First-principles data

| Formula | Space group | Case | Method | Remark | Result |
|---|---|---|---|---|---|
| F-doped, Ti-deficient anatase TiO$_2$ (4 F_O + 1 V_Ti in 16 f.u.) | - | energetically most favorable arrangement found, stress-free cell (C2), referred to ideal anatase axes with a ≤ b, mechanically clamped single-domain response at 0 K | DFT (LDA) | the same calculation in r2SCAN+rVV10 missed its lab check | permittivity between fields of ±1 MV/cm (along b) 49.8; polarization induced by 1 MV/cm (along b, in the stiffer sense) 4.28 μC/cm²; energy density stored at 1 MV/cm (along b, in the stiffer sense) 2.12 J/cm³; polarization induced by 1 MV/cm (along b, in the softer sense) 4.36 μC/cm²; energy density stored at 1 MV/cm (along b, in the softer sense) 2.17 J/cm³ |
| gaseous VH⁻ | - | anion of: vanadium monohydride | ωB97M-V//ωB97X-D3(BJ) | - | ground-state spin multiplicity 4 |
| amorphous mixed oxide of indium, gallium and zinc in the atomic proportions 2:3:1 | - | Ga atom (bonded to 4 O; 3.71 Å from the defect) at an O vacancy holding one H (charge +1; as H on metal; the missing O was bonded to 1 In, 2 Ga and 1 Zn; nearest metals Ga at 2.0 Å, Ga at 2.2 Å, Zn at 2.2 Å, In at 2.6 Å and Ga at 2.9 Å) | DFT (r2SCAN) | not checked against measurements; a learned potential made the glass; includes a lasting rearrangement of the glass; without the cell's charged background, about 0.2 eV higher per unit of positive charge; with the core hole its sign may differ | initial-state Ga 1s binding-energy shift (relative to its element's mean in the defect-free film) -0.19 eV; initial-state Ga 1s binding-energy shift (relative to the same atom without the defect) -0.04 eV |
| cubic carbon | Fd$\bar{3}$m, #227 | C primary knock-on atom (PKA), E$_{PKA}$ = 42.8 eV, one run, T = 0 K, 184 atoms, CN = 4 (C), initial velocity along [-1 -0.52 -0.09], 43° off the PKA→bonded neighbor vector, impact parameter b = 0.8 Å to C 2.4 Å ahead | r2SCAN molecular dynamics | - | number of vacant C sites left 1; number of atoms left out of place (interstitial, shifted or on another element's site) 2; number of atoms that took a like atom's site 1; final distance of the struck atom from its site 3.2 Å |
| methylated a-SiO$_2$ (SiOCH model) with 2.8 Si-CH$_3$ and 1.4 OH per nm² | - | reaction O-H* + SiHCl3 → O-SiHCl2* + HCl, slab cell with a surface area of 1.45 nm² | r2SCAN+rVV10 | not checked against measurements; one patch of a glass that a learned potential made; the slab may have a lower form | reaction energy (from the separated reactants to the adsorbed products) -0.68 eV; reaction energy (from the separated reactants to the separated products) -0.45 eV; desorption energy of the gaseous product 0.23 eV |
| Pt(111) surface carrying 15.0 adsorbed bromine atoms per nm², with no termination before adsorption | - | reaction HBr(g) → Br(surface) + 1/2 H2(g), A = 0.80 nm² per surface cell | RPBE//r2SCAN+rVV10 | r2SCAN+rVV10 missed its lab check; a rebuilt layer, which a real surface needn't reach; r2SCAN+rVV10's magnetism here may be an artefact | mean reaction energy (from zero up to this coverage) 0.03 eV |
| InGaZnO$_4$ (amorphous, low density, 4.75 g/cm³) | - | O atom (bonded to 2 In and 1 Ga; 3.42 Å from the defect) at an O vacancy holding one H (charge +1; as H on metal; the missing O was bonded to 1 In, 1 Ga and 1 Zn; nearest metals Zn at 1.8 Å, Ga at 2.2 Å, In at 2.2 Å, Ga at 3.2 Å and Zn at 3.7 Å) | DFT (r2SCAN) | not checked against measurements; a learned potential made the glass; without the cell's charged background, about 0.2 eV higher per unit of positive charge; with the core hole its sign may differ | initial-state O 1s binding-energy shift (relative to its element's mean in the defect-free film) 0.22 eV; initial-state O 1s binding-energy shift (relative to the same atom without the defect) 0.01 eV |
| OH- and NH-terminated β-Si$_3$N$_4$(0001) (6.0 OH/nm², 6.0 NH/nm²) | - | butanal adsorbed, slab cell with a surface area of 1.50 nm² | transition-state theory on r2SCAN+rVV10 | not checked against measurements; the slab has a lower form | Arrhenius activation energy of molecular desorption (250 °C) 0.66 eV; log10 of the prefactor of molecular desorption in s⁻¹ (250 °C) 16.7; log10 of the rate constant of molecular desorption in s⁻¹ (150 °C) 8.8; log10 of the rate constant of molecular desorption in s⁻¹ (250 °C) 10.3; log10 of the rate constant of molecular desorption in s⁻¹ (350 °C) 11.3; log10 of the rate constant of molecular desorption in s⁻¹ (450 °C) 12.1 |
| RhCl₃ + HI → RhCl₂I + HCl (gas-phase protonolysis) | - | - | ωB97X-D3(BJ) | - | H-I distance (reacting bond in the second reactant) 1.61 Å; H-I Mayer bond order (reacting bond in the second reactant) 0.99 |
| O3≡Ge• dangling bond near the GeO$_2$/Ge(001) interface | - | 3.6 Å from interface 2 on the amorphous GeO$_2$ side | TASK | one site in one model; the same calculation in HSE06 missed its lab check | transition level above valence band of Ge (0/-1) 0.47 eV |
| pair of neutral Ge and In atoms in vacuum | - | lowest electronic state obtained, classical binary collision, repulsive part of the potential only, energy in the centre-of-mass frame | scalar-relativistic PBE0 | not checked against measurements; the basis may hold a barely bound electron too tightly | momentum-transfer cross section (at 3000 eV) 0.845 Å² |
| bare TiN(100) | - | reaction W(CO)6 → W(CO)5* + CO* at a full inhibitor layer of butanethiol (bound by BuSH → C4H9S* + ½ H2; 5.6 per nm²), less one molecule per cell,, 1.78 nm² cell, gas at 10 Pa | transition-state theory on optB88-vdW//r2SCAN+rVV10 | not checked against measurements; a structure isn't fully relaxed; an unconfirmed saddle; other bonds change too; the product can fall back, so it assumes a further step that takes 1 s; the reference layer relaxed to a lower form; with estimated vibrations | log10 of the net rate per site in s⁻¹, ignoring competing reactions (150 °C) -29.2; log10 of the net rate per site in s⁻¹, ignoring competing reactions (250 °C) -24.8; log10 of the net rate per site in s⁻¹, ignoring competing reactions (350 °C) -23.2 |
| the reaction CH2CN* → CHCN* + H* on Cu(111) | - | - | rev-vdW-DF2 | this method missed its lab check | activation barrier from the adsorbed reactant 1.42 eV |
| reaction Ru(cymene)(chd)* → Ru(cyclo[CH2CHCHCHCHCH])(cymene)* + H* on Ru(10-11) | - | chd: 1,3-cyclohexadiene, cymene: p-cymene | harmonic transition-state theory on rev-vdW-DF2 | this method missed its lab check on barriers; a lower path, on which other bonds change too, may exist | log10 of the forward rate constant in s⁻¹ (200 °C) 6.5; log10 of the forward rate constant in s⁻¹ (300 °C) 7.7; log10 of the forward rate constant in s⁻¹ (400 °C) 8.5; log10 of the backward rate constant in s⁻¹ (300 °C, per site at unit coverages) -24.3; log10 of the reaction probability per collision from the gas (300 °C) 0.0 |
| gaseous c-C4HF7 | - | name: heptafluorocyclobutane | r2SCAN-D4//ωB97X-D3(BJ) | not checked against measurements | adiabatic ionization energy (the cation is rearranged) 10.54 eV; adiabatic electron affinity (the anion is much stretched) 0.63 eV; anion vertical detachment energy (the anion is much stretched) 3.11 eV |
| CH$_2$NC(CH$_3$)NCH* -> CH$_2$NC(CH$_3$)NC* + H* on δ-Ni$_2$Si(100) with Ni termination, in the b < a < c setting | - | - | RPBE//rev-vdW-DF2 | not checked against measurements | reaction energy (each species adsorbed separately) 0.13 eV |
| V_O–F complex near the a-Al$_2$O$_3$/bixbyite In$_2$O$_3$(001) interface | - | 4.7 Å from interface 1, on the bixbyite In$_2$O$_3$ side | hybrid DFT (HSE06) | one site in one model; shallow levels aren't counted | stable charge across the gap of bixbyite In2O3 1 e |
| gas-phase reaction CH3C(O)OH + SiH(OSiH3)3 → H2 + Si(OSiH3)3(OC(O)(CH3)) | - | second reactant: a molecular model of a hydride; surface modeled: silica | ωB97M-V//ωB97X-D3(BJ) | - | Eckart tunneling factor at the highest transition state (100 °C) 1.2; Eckart tunneling factor at the highest transition state (200 °C) 1.1; Eckart tunneling factor at the highest transition state (300 °C) 1.1; Eckart tunneling factor at the highest transition state (400 °C) 1 |
| hydroxyl-covered β-Ga$_2$O$_3$(010) slab with 5.8 terminal and 5.8 bridging OH per nm² of surface | - | C atom (in C6H18HfN3; bonded to 3 H and N; one of 6 alike) of the adsorbed product of the step O-H* + Hf(NMe2)4 → O-Hf(NMe2)3* + HNMe2, adsorbed at an areal density of 0.73/nm² | PBEsol ΔSCF on r2SCAN+rVV10 geometries | not checked against measurements; the product may have lower forms | core-level C 1s binding-energy shift (relative to C bonded to 3 H and N in gaseous Hf(NMe2)4) -0.93 eV |
| gas-phase reaction [Zr(SH)4]2 → 2 Zr(SH)4 | - | - | a collision-limit estimate on r2SCAN-D4//PBE0-D3(BJ) | not checked against measurements | log10 of an upper bound on the high-pressure rate constant in s⁻¹ (200 °C) 7.2; log10 of an upper bound on the high-pressure rate constant in s⁻¹ (300 °C) 9.5; log10 of an upper bound on the high-pressure rate constant in s⁻¹ (400 °C) 11.1 |
| the reaction TiF3* → TiF2* + F* on Al-terminated Al3Ti(110) | - | - | rev-vdW-DF2 | this method puts whole depositions too far uphill | reaction energy (each species adsorbed separately) 0.44 eV |
| cubic aluminum monophosphide | - | Fe atom occupying an Al lattice site | DD-RSH-CAM | less sure for a partly filled d or f shell; this method missed its lab check | transition level above valence band (0/-1) 1.35 eV; transition level below conduction band (0/-1) 1.14 eV |
| 2H-WS2 | P63/mmc | interstitial Fe | r2SCAN+rVV10 with HSE06 band edges | a lower state may be missing; less sure for a partly filled d or f shell; a charge may not be stable | transition level above valence band (0/-1) 1.38 eV; transition level below conduction band (0/-1) 0.20 eV; transition level above valence band (-1/-2) 1.47 eV; transition level below conduction band (-1/-2) 0.11 eV |
| Al(C$_2$H$_5$)(2,4-pentanedionate) on NiAl(110) with Al/Ni termination | - | acac: acetylacetonate | r2SCAN+rVV10//rev-vdW-DF2 | the same calculation in rev-vdW-DF2 missed its lab check | formation energy (against Al(s), CH4(g), H2O(g) and H2(g)) 4.21 eV |
| Si substituting for Ru at the coincidence interface of RuAl(110) with Ta-terminated WC-type TaN(0001) | - | one solute atom per 1.51 nm², matched at 6:10 surface cells, rotated by 24.7°, TaN strained by 1.6% and -0.5% | RPBE | the same calculation in r2SCAN missed its lab check; an idealized interface, with no sites tried inside the TaN; a lower, rearranged form isn't counted; the conductor would break within itself first | Rice-Wang change in the work of separation per solute atom (negative if embrittling) (solute on the TaN fracture surface) -0.46 eV |
| gas-phase protolysis Sc(N(CH3)2)3 + HCl → Sc(N(CH3)2)2Cl + HN(CH3)2 | - | - | PW6B95-D3(BJ)//ωB97X-D3(BJ) | the same calculation in ωB97M-V missed its lab check on transition metals' reaction enthalpies | reaction enthalpy at 298 K -130.4 kJ/mol |
| bare cubic TaN(100), distorted | - | O atom (in CHO2; bonded to C, and to Ta of the surface; one of 2 alike) of reacted HCOOH (split into CHO2 (on Ta) and H (on N)), coverage 0.65 per nm² | r2SCAN on r2SCAN+rVV10 geometries | the thin slab distorts; the surface is metastable, as it has a lower form; other products may be lower | Bader charge of O (ground state) -1.24 e; Bader charge of O (with the core hole, counting its charge) -0.76 e; adsorbate's gain of Bader electrons with the core hole (which overstates the charge transfer) 0.70 |
| CH$_3$C(CH$_2$)CH$_3$ on the Mo/Si-terminated (110) surface of tetragonal MoSi$_2$ | - | - | detailed balance with unit sticking on optB88-vdW//rev-vdW-DF2 | the same calculation in rev-vdW-DF2 missed its lab check on binding energies | log10 of the desorption rate constant in s⁻¹ (200 °C) 7.2; log10 of the desorption rate constant in s⁻¹ (300 °C) 9.2; log10 of the desorption rate constant in s⁻¹ (400 °C) 10.5 |
| BN | F-43m | interstitial O, charge -2, no free-carrier scattering | PBEsol (partly with r2SCAN force constants) + T-matrix and Boltzmann transport | the same calculation in r2SCAN missed its lab check on dopants that give free carriers; the defect's scattering is probably a little low | lattice thermal conductivity at 300 K (1e17 defects/cm³) 865 W/(m K); lattice thermal conductivity at 300 K (1e18 defects/cm³) 835 W/(m K); lattice thermal conductivity at 300 K (1e19 defects/cm³) 656 W/(m K); lattice thermal conductivity at 300 K (1e20 defects/cm³) 311 W/(m K); lattice thermal conductivity at 300 K (1e21 defects/cm³) 118 W/(m K) |
| AlN | P63mc | wurtzite structure, in uniaxial strain normal to (11-20), lateral lattice held | DFT (r2SCAN) | not checked against measurements; in r2SCAN an instability sets in before the peak | ideal strength in uniaxial strain (first peak of the true stress) 51.7 GPa; engineering tensile strain at the peak stress 27 %; ratio of the ideal strength to the longitudinal modulus 0.126 |
| diamond cubic elemental silicon | - | complex of a F interstitial defect and a F interstitial defect, energetically preferred configuration in each charge state | DFT (r2SCAN) | the pair may not be bound; one charge would lose its carrier to a band | transition level above valence band (+2/0) -0.26 eV; pressure coefficient of the transition level's height above the valence band (+2/0) -34 meV/GPa; pressure coefficient of the transition level's depth below the conduction band (+2/0) 17 meV/GPa |
| CH$_2$NH$_2$(a) → CH$_2$NH(a) + H(a) on HfN(100)-Hf/N | - | - | rev-vdW-DF2 | this method missed its lab check; the program warned about an electronic state; the barrier may be too low, as DFT didn't follow the whole path | activation barrier from the adsorbed reactant 1.18 eV |